First-principles data

C (Fd-3m), Hf on C's site, charge -1, spin 1/2, about D2d symmetry, nucleus: Hf with 12 C at 1.92 to 2.60 Å, part of the defect and with the most spin by DFT-HSE06 => net spin within the atom's Voronoi cell 0.409 electrons, site-projected net spin of s character (PAW sphere) 0.003 electrons, integrated p spin density inside the atomic PAW sphere 0.001 electrons, d-orbital spin population in the atom's PAW sphere 0.428 electrons
monoclinic HfO2 (P2_1/c, No. 14), complex of Ba incorporated on the Hf sublattice and Ba incorporated on the Hf sublattice (Ba_Hf–Ba_Hf), charge -1, spin 1/2, about C1 symmetry, nucleus: Hf with 7 O at 2.07 to 2.32 Å, 3.79 Å from the atom with the most spin by PBEsol on HSE06 geometries (remark: this charge is never the stable one) => net spin within the atom's Voronoi cell 0.014 electrons
hexagonal La2O3 (P-3m1), Co on La's site, charge -1, spin 3/2, about C3v symmetry, nucleus: La with 7 O at 2.37 to 2.84 Å, 3.92 Å from the atom with the most spin, mean of 6 alike by PBEsol on HSE06 geometries => net spin within the atom's Voronoi cell 0.005 electrons
α-quartz SiO2 (P3221), P on Si's site next to S on O's site, charge 0, spin 1/2, about C1 symmetry, nucleus: Si with 4 O at 1.61 to 1.63 Å, 3.09 Å from the atom with the most spin by PBEsol on HSE06 geometries (remark: this charge is never the stable one) => net spin within the atom's Voronoi cell 0.005 electrons
HfSiO4 (I4_1/amd, No. 141), complex of B incorporated on the Si sublattice and Ti incorporated on the Hf sublattice (B_Si–Ti_Hf), charge 0, spin 1/2, about Cs symmetry, nucleus: Ti with 8 O at 1.98 to 2.28 Å, part of the defect, 2.03 Å from the atom with the most spin by PBEsol on HSE06 geometries (remark: a lower, rearranged state exists) => net spin within the atom's Voronoi cell -0.037 electrons
Si, complex of a substitutional B atom and a substitutional Se atom (B_Si–Se_Si), charge 0, spin 1/2, about Cs symmetry, nucleus: Si with 3 Si at 2.34 to 2.35 Å and 1 Se at 2.53 Å, with the most spin, mean of 2 alike by DD-PBE0 on HSE06 geometries (remark: probably depends on the cell's size) => net spin within the atom's Voronoi cell 0.104 electrons
HfZrO4 (Pc), Si on Hf's site next to a vacancy of O, polar orthorhombic phase, Hf and Zr in alternate (001) planes, charge +1, spin 1/2, on the O site with 2 Hf and 2 Zr at a mean 2.19 Å, about C1 symmetry, nucleus: Hf with 7 O at 2.07 to 2.26 Å, 3.77 Å from the atom with the most spin by DD-PBE0 on HSE06 geometries (remark: this charge is never the stable one) => net spin within the atom's Voronoi cell 0.004 electrons
α-Al2O3 (R-3c), Mn on Al's site, charge +1, spin 3/2, about C3 symmetry, nucleus: Al with 6 O at 1.85 to 1.97 Å, 3.49 Å from the atom with the most spin, mean of 3 alike by DD-PBE0 on HSE06 geometries => net spin within the atom's Voronoi cell 0.001 electrons
4H-SiC, complex of antisite Si on the C sublattice and a F interstitial (Si_C–F_i), 4H polytype, charge 0, spin 1/2, on the hexagonal site of C, about Cs symmetry, nucleus: Si with 3 C at 1.84 to 1.91 Å, 1 F at 2.07 Å and 1 Si at 2.22 Å, 2.22 Å from the atom with the most spin by DD-PBE0 on HSE06 geometries (remark: this charge is never the stable one) => net spin within the atom's Voronoi cell 0.077 electrons
β-Si3N4, Hg incorporated on the Si sublattice (Hg_Si), charge -3, spin 1/2, about Cs symmetry, nucleus: Hg with 3 N at 2.21 to 2.42 Å, part of the defect and with the most spin by DD-PBE0 on HSE06 geometries (remark: this charge is never the stable one) => net spin within the atom's Voronoi cell 0.457 electrons
cubic Y2O3, complex of Si incorporated on the Y sublattice and an O vacancy defect (Si_Y–Vac_O), charge +2, spin 1/2, on the Y site with 6 O at a mean 2.28 Å, about C1 symmetry, nucleus: Y with 5 O at 2.19 to 2.46 Å, with the most spin by r2SCAN on HSE06 geometries => net spin within the atom's Voronoi cell 0.230 electrons
cassiterite (SnO2), Ca incorporated on the Sn sublattice (Ca_Sn), charge -1, spin 1/2, about Cs symmetry, nucleus: Sn with 6 O at 1.99 to 2.08 Å, 4.77 Å from the atom with the most spin by PBEsol on HSE06 geometries => net spin within the atom's Voronoi cell -0.001 electrons
GaAs, complex of antisite Ga on the As sublattice and an As vacancy defect (Ga_As–Vac_As), charge +2, spin 1/2, about Cs symmetry, nucleus: As with 4 Ga at 2.43 to 2.46 Å, 4.02 Å from the atom with the most spin, mean of 2 alike by DD-PBE0 on HSE06 geometries (remark: probably depends on the cell's size) => net spin within the atom's Voronoi cell 0.022 electrons
InP, antisite P on the In sublattice (P_In), charge +1, spin 1/2, about C3v symmetry, nucleus: P with 3 In at 2.56 to 2.57 Å and 1 P at 2.61 Å, with the most spin by r2SCAN on HSE06 geometries (remark: its structure isn't quite that of the measured centre) => net spin within the atom's Voronoi cell 0.350 electrons
AlN, Fe incorporated on the Al sublattice (Fe_Al), charge 0, spin 5/2, about C3v symmetry, nucleus: Fe with 4 N at 1.95 to 1.97 Å, part of the defect and with the most spin by DD-PBE0 on HSE06 geometries => net spin within the atom's Voronoi cell 4.109 electrons
zincblende Si0.5Ge0.5, Fe incorporated on the Si sublattice (Fe_Si), an ordered alloy, charge 0, spin 2, about C3v symmetry, nucleus: Si with 4 Ge at 2.38 to 2.41 Å, 3.96 Å from the atom with the most spin, mean of 6 alike by DD-PBE0 on HSE06 geometries => net spin within the atom's Voronoi cell 0.031 electrons